Simulation summary

hafnium tin oxide (HfSnO4) (space group Cmmm) by r2SCAN => calculated bandgap 3.05 eV
Ti-Ta-Nb compound Ti2TaNb8 (space group C2/m) by r2SCAN+D3(BJ)-ATM => calculated bandgap 0.00 eV
strontium lead telluride (SrPb2Te3) (space group Immm) by HSE06 => calculated bandgap 1.70 eV
Mo-Cr compound MoCr4 (space group I4/m), (110)-oriented surface, 9.1 Å slab by HSE06 => calculated bandgap 0.00 eV